First-principles data

Calculations on In₂S₂Te (I4₁md, tetragonal) with r²SCAN yield a calculated band gap of 1.99 eV.
With r²SCAN+D3(BJ), we obtain for fluorine (R3̄m, rhombohedral) (at 1 gigapascals) (remark: without LO-TO splitting) a top optical phonon of 1035 cm⁻¹.